Computed values

[GGA-PBEsol] Li5Cl4Br (Immm), neutral Li vacancy (site 3 of 3), 30-atom cell, from the pure elements: defect formation energy = 4.40 eV
[PBE+D3(BJ)] ScCl3 (R-3, #148), isolated sheet, thickness of 2 layers (remark: doubtful): hole mass (harmonic mean over directions) = 1.114 m_e
[r2SCAN meta-GGA] TaNbC2 (R-3m, #166), (11-20)-oriented surface, 4.7 Å slab: density of states within about 0.2 eV of the Fermi level = 0.514 states/eV per atom
[GGA-PBE] Zr3RhCu2 (Cmmm, #65), (1 0 0)-oriented surface, 4.5 Å slab: work function = 3.62 eV
[PET-OMat-S (machine-learned potential)] AgPdMn2As2 (P-4m2, #115), (0 0 1)-oriented surface, 13.0 Å slab (remark: not the ground state): surface energy = 0.54 J/m²
[rSCAN] beta-TiCl3 (P63/mcm), Zr substituting for Ti, 25% Zr: density of states within about 0.4 eV of the Fermi level = 0.386 states/eV per atom
[GGA-PBEsol] GaAlPSb (P3m1, #156), (11-20)-oriented surface, 4.1 Å slab: electron affinity = 3.93 eV
[GGA-PBEsol] rock-salt NaCl (Fm-3m): static permittivity = 6.0 [lab value: static permittivity 6.12 (298 K, at 10 kHz)]
[r2SCAN+rVV10] Sn3S2Se4 (Cm): hole mass (harmonic mean over directions) = 0.471 m_e
[SevenNet-0 (machine-learned potential)] rock-salt ScN, Ga on the Sc site, sublattice concentration 1/16: substitution energy = 3.68 eV
[r2SCAN meta-GGA] TaS2, I on the S site in a sheet, sublattice concentration 1/24: density of states within about 0.4 eV of the Fermi level = 0.491 states/eV per atom
[GGA-PBE] Ni (I4/mmm), neutral B interstitial, under +1.5% of biaxial strain in the (001) plane, 27-atom cell: density of states within about 0.4 eV of the Fermi level = 1.486 states/eV per atom, spin polarisation near the Fermi level = -63.40 %, net spin moment of the cell = 14.94 μB, largest spin moment on one atom = 0.660 μB
[GGA-PBE] HfSSe (P3m1, #156), isolated sheet, thickness of 2 layers: computed smallest direct gap = 1.464 eV
[DFT-LDA] Sb2Cl3I3 (P31m, #157), isolated sheet, thickness of 2 layers (remark: doubtful): electron affinity = 5.21 eV
[GGA-PBE] SiO2, (001)-oriented film, roughly 7 angstroms thick: ionization potential = 8.07 eV
[GGA-PBE] Na4MgTe2Cl2 (I4/mmm, #139): mean electronic relative permittivity = 4.596
[GGA-PBEsol] Sn3Si5 (I-42m, #121): density = 5.263 g/cm³, mean distance to the nearest neighbour = 2.588 Å, lattice constant a = 7.295 Å, lattice constant c = 5.888 Å, mean distance from Sn to its 6 nearest neighbours = 2.817 Å, mean distance from Si to its 6 nearest neighbours = 2.751 Å
[AM05] tetragonal WSi2 (I4/mmm, #139), (0 0 1)-oriented surface, 3.9 Å slab: work function = 4.41 eV [lab value: WSi2 (I4/mmm): work function 4.62 eV]
[r2SCAN meta-GGA] Ta4Nb2CN2 (C2, #5): volume = 13.5 Å³ per atom
[PBE+D3] Bi4InSbTe9 (P1, #1), neutral missing Te atom (site 4 of 9), pure-element reservoirs, 30-atom supercell (remark: doubtful: it includes the strain energy of another functional's geometry): defect formation energy = 1.36 eV
[GGA-PBEsol] Sc2InGaN4 (P21/m), (010) surface, 4.7 Å film: surface energy = 2.27 J/m²
[HSE06@PBE] NaInSeTe (C2/m, #12), (1 0 0)-oriented surface, 8.0 Å slab: ionization potential = 6.29 eV
[r2SCAN+D3(BJ)] chalcostibite CuSbS2, (1 0 0)-oriented surface, 9.2 Å slab (remark: doubtful: it includes the strain energy of another functional's geometry): surface energy = 0.61 J/m²
[MACE-MPA-0 (machine-learned potential)] InGaMgO4 (R3m, #160), (11-20)-oriented surface, 5.0 Å slab: surface energy = 1.11 J/m²